Computed values

We ran r2SCAN on HSE06 geometries on a Cu_{Hf} center in HZO (space group Pc, no. 7) (polar orthorhombic phase, Hf and Zr in alternate (001) planes, charge +1, spin 2, about C1 symmetry, nucleus: O with 1 Cu at 1.98 Å, 2 Zr at 2.14 to 2.34 Å and 1 Hf at 2.24 Å, 1.98 Å from the atom with the most spin) (remark: this charge is never the stable one; a lower, rearranged state exists; in a test radical the isotropic part was over 25% off the all-electron value) and found that its isotropic ¹⁷O hyperfine coupling a is -15.3 MHz and its axial ¹⁷O hyperfine coupling b (A∥ = a + 2b) is -8.07 MHz.
When CH3Br on Mo(321) is calculated with rev-vdW-DF2, the shortest bond from adsorbate Br to surface Mo is 2.67 Å, the longest C-H bond length within the adsorbate is 1.10 Å and the C-Br bond length within the adsorbate is 2.06 Å.
We ran r2SCAN with semicore states on an O atom (bonded to 1 In and 2 Ga at 1.82 to 2.09 Å) in amorphous In-Ga-Zn-O (In:Ga:Zn = 1:3:2) (quenched structure 2, no defects) (remark: such values missed their lab check; a learned potential made the glass) and found that its quadrupole coupling C_Q of ¹⁷O is 4.48 MHz.
We ran r2SCAN ΔSCF on a Zn atom (neighbours O at 1.89, 1.95 and 1.99 Å; H at 1.75 Å; nearest metal Ga at 2.97 Å; 1.75 Å from the defect) at an O vacancy holding one H (charge +1; as H on metal; the missing O was bonded to 1 In and 2 Zn; nearest metals Zn at 2.0 Å, In at 2.1 Å, Zn at 2.3 Å, Ga at 2.8 Å and Ga at 3.0 Å) in amorphous InGaZnO4 (remark: not checked against measurements; a learned potential made the glass; without the cell's charged background, about 0.2 eV higher per unit of positive charge) and found that its core-level Zn 2p binding-energy shift (relative to its element's mean in the defect-free film) is 0.22 eV.
We ran HSE06 on r2SCAN geometries on a Zn atom (bonded to 4 O at 1.94 to 2.15 Å) in amorphous In-Ga-Zn-O (In:Ga:Zn = 10:1:1) (quenched structure 2, no defects) (remark: such values missed their lab check; a learned potential made the glass) and found that its quadrupole coupling C_Q of ⁶⁷Zn is 37.8 MHz.
When Pd2Tl (space group Pnma, no. 62) (geometry optimized at the r²SCAN level, axis convention b < a < c) is calculated with LAK, the mean Fermi velocity is 6.93 ×10⁵ m/s.
We ran HSE06 ΔSCF on r2SCAN geometries on a Zn atom (neighbours O at 1.94, 2.00, 2.01 and 2.11 Å; nearest metal Zn at 2.87 Å) in amorphous In-Ga-Zn-O (In:Ga:Zn = 1:3:6) (quenched structure 4, no defects) (remark: not checked against measurements; a learned potential made the glass) and found that its core-level Zn 2p binding-energy shift (relative to its element's mean in the defect-free film) is 0.57 eV.
We ran r2SCAN meta-GGA on the (Zn_{Si} + H_{i}) complex in silicon-I (q = -1, point group Cs) and found that its bond length H-Si (at the defect, 64-site cell, one k-point) is 1.504 Å and its net spin moment is 0 μB.
When the reaction O-H* + Hf(NMe2)4 → O-Hf(NMe2)3* + HNMe2 (Hf(NMe2)4 = tetrakis(dimethylamido)hafnium) at a full inhibitor layer of aniline (bound by aniline + OH* → C6H6N* + H2O; 2.7 per nm²) on OH-terminated a-MoO3 (4.1 OH/nm²) as a model for molybdenum native oxide (1.46 nm² surface unit cell, gas-phase pressure of 10 Pa) is calculated with transition-state theory on r2SCAN+rVV10 (remark: not checked against measurements; a structure isn't fully relaxed; from a constrained structure, not a true saddle; its electronic state is in doubt; one patch of a glass that a learned potential made; with estimated vibrations), the Arrhenius activation energy of the reaction from the adsorbed state (250 °C) is 1.18 eV, the log10 of the prefactor of the reaction from the adsorbed state in s⁻¹ (250 °C) is 13.1, the log10 of the rate constant of the reaction from the adsorbed state in s⁻¹ (250 °C) is 1.7, the log10 of the reverse rate constant in s⁻¹ (250 °C) is -6.0 and the log10 of the reaction probability per collision (250 °C) is -1.4.
We ran HSE06 on r2SCAN+rVV10 geometries on cubic rocksalt (B1) GaN with magnesium and titanium substituting 4.17% and 4.17% of the cations, respectively (fully relaxed, single Ga44Mg2Ti2N48 SQS) (remark: the same calculation in r2SCAN+rVV10 missed its lab check) and found that its energy relative to the wurtzite phase is 838.0 meV per formula unit.
We ran B3LYP-D4/C-PCM on the third intermediate in the aqueous cleavage of the Si-N bond of Si(NH2)(OH)2-N(SiH3)2 (a cluster model of silicon nitride) by OH⁻ (3 further explicit waters, etchant at 1 mol/L, associative path; at this point: adduct) and found that its Si-N distance (bond to the leaving group) is 1.828 Å.
We ran ωB97M-V//r2SCAN+rVV10 on the reaction N-H* + SiMe3(NMe2) → N-SiMe3* + HNMe2 (SiMe3(NMe2) = (dimethylamino)trimethylsilane) on amorphous Si2N2O slab bearing NH2 (1.7 nm⁻²), OH (3.4 nm⁻²) and NH (3.4 nm⁻²) (simulation cell cross-section 1.18 nm²) (remark: not checked against measurements; its edge-sharing tetrahedra may be unusually reactive; one patch of a glass that a learned potential made; the slab has a lower form) and found that its reaction energy (from the separated reactants to the adsorbed products) is -0.87 eV, its reaction energy (from the separated reactants to the separated products) is -0.52 eV and its desorption energy of the gaseous product is 0.35 eV.